Simulation summary

Calculations on La3MnC3 (space group Cmcm) with r²SCAN + SOC yield a magnetic anisotropy constant of 0.047 MJ/m³ and a magnetic anisotropy energy of 0.038 meV per magnetic atom.

Calculations on MoCrAl (space group I4mm) with r²SCAN + SOC yield a magnetic anisotropy constant of 0.11 MJ/m³ and a magnetic anisotropy energy of 0.030 meV per magnetic atom.

With r²SCAN + SOC, we obtain for BaLaCo4As4 (space group P4/mmm) a magnetic anisotropy constant of -0.71 MJ/m³ and a magnetic anisotropy energy of -0.21 meV per magnetic atom.

With r²SCAN + SOC, we obtain for MgV3O4F4 (space group Pm) a magnetic anisotropy constant of 0.18 MJ/m³, a magnetic anisotropy energy of 0.051 meV per magnetic atom, a magnetic anisotropy field of 1.1 T, a magnetic hardness parameter of 1.13 and a bound on the energy product of 35 kJ/m³.

Calculations on MnPt15In4 (space group P4/mmm) with r²SCAN + SOC yield a magnetic anisotropy constant of -0.67 MJ/m³ and a magnetic anisotropy energy of -1.3 meV per magnetic atom.

With r²SCAN + SOC, we obtain for Ce2CrN3 (space group Immm) a magnetic anisotropy constant of 1.97 MJ/m³ and a magnetic anisotropy energy of 1.0 meV per magnetic atom.

With r²SCAN + SOC, we obtain for MnRuAs2 (space group Pmn21) a magnetic anisotropy constant of 0.73 MJ/m³, a magnetic anisotropy energy of 0.28 meV per magnetic atom, a magnetic anisotropy field of 3.1 T, a magnetic hardness parameter of 1.62 and a bound on the energy product of 69 kJ/m³.

Calculations on Mn2RuIr (space group P4/mmm) with r²SCAN + SOC yield a magnetic anisotropy constant of -15.1 MJ/m³ and a magnetic anisotropy energy of -2.5 meV per magnetic atom.

Calculations on Ni2Ir (space group Cmcm) with r²SCAN + SOC yield a magnetic anisotropy constant of 16.5 MJ/m³, a magnetic anisotropy energy of 1.9 meV per magnetic atom, a magnetic anisotropy field of 64 T, a magnetic hardness parameter of 7.07 and a bound on the energy product of 83 kJ/m³.

With r²SCAN + SOC, we obtain for Ti2Fe2Rh2InGa (space group P-4m2) a magnetic anisotropy constant of -0.14 MJ/m³ and a magnetic anisotropy energy of -0.049 meV per magnetic atom.

Calculations on Hf6FeP2 (space group P-62m) with r²SCAN + SOC yield a magnetic anisotropy constant of 0.88 MJ/m³ and a magnetic anisotropy energy of 0.88 meV per magnetic atom.

With r²SCAN + SOC, we obtain for FeOF (space group P2_1/c) a magnetic anisotropy constant of 0.53 MJ/m³ and a magnetic anisotropy energy of 0.11 meV per magnetic atom.

With r²SCAN + SOC, we obtain for CoRh3Zn2 (space group P4/mmm) a magnetic anisotropy constant of 0.24 MJ/m³, a magnetic anisotropy energy of 0.12 meV per magnetic atom, a magnetic anisotropy field of 1.0 T, a magnetic hardness parameter of 0.93 and a bound on the energy product of 69 kJ/m³.

Calculations on TaFeB3 (space group Cmcm) with r²SCAN + SOC yield a magnetic anisotropy constant of 0.16 MJ/m³ and a magnetic anisotropy energy of 0.045 meV per magnetic atom.

Calculations on CsRhF6 (space group R-3) with r²SCAN + SOC yield a magnetic anisotropy constant of 1.35 MJ/m³ and a magnetic anisotropy energy of 1.2 meV per magnetic atom.

With r²SCAN + SOC, we obtain for CrRuIr2 (space group P4/mmm) a magnetic anisotropy constant of -6.41 MJ/m³ and a magnetic anisotropy energy of -2.2 meV per magnetic atom.

With r²SCAN + SOC, we obtain for NiRh3Zn2 (space group Cmmm) a magnetic anisotropy constant of 0.29 MJ/m³, a magnetic anisotropy energy of 0.14 meV per magnetic atom, a magnetic anisotropy field of 2.1 T, a magnetic hardness parameter of 1.70 and a bound on the energy product of 25 kJ/m³.

With r²SCAN + SOC, we obtain for CoAgZn2 (space group P4/mmm) a magnetic anisotropy constant of 0.22 MJ/m³ and a magnetic anisotropy energy of 0.076 meV per magnetic atom.

With r²SCAN + SOC, we obtain for Mg3HfFe8 (space group R3m) a magnetic anisotropy constant of 0.093 MJ/m³ and a magnetic anisotropy energy of 0.012 meV per magnetic atom.

Calculations on CrNiIr2 (space group P4/mmm) with r²SCAN + SOC yield a magnetic anisotropy constant of -0.15 MJ/m³ and a magnetic anisotropy energy of -0.050 meV per magnetic atom.

Calculations on Mn2PdZn9 (space group C2/m) with r²SCAN + SOC yield a magnetic anisotropy constant of 0.11 MJ/m³ and a magnetic anisotropy energy of 0.060 meV per magnetic atom.

Calculations on CoCrWO6 (space group P4_2nm) with r²SCAN + SOC yield a magnetic anisotropy constant of 0.99 MJ/m³ and a magnetic anisotropy energy of 0.56 meV per magnetic atom.

Calculations on Ti5CoZn4 (space group P4/mmm) with r²SCAN + SOC yield a magnetic anisotropy constant of -0.11 MJ/m³.

With r²SCAN + SOC, we obtain for RhPt6Sn (space group P4/mmm) a magnetic anisotropy constant of -1.60 MJ/m³ and a magnetic anisotropy energy of -1.3 meV per magnetic atom.